Calculated properties

cubic pyrochlore Ca₂Nb₂O₇, Ca-site Y (Y(Ca)), substituted fraction x = 1/8 / DSH / computed largest spacing between adjacent energy levels near the Fermi level 3.323 eV / computed energy gap between occupied and unoccupied states 0.000 eV [lab value: undoped Ca2Nb2O7 (phase not stated): band gap = 4.3 eV (powder)]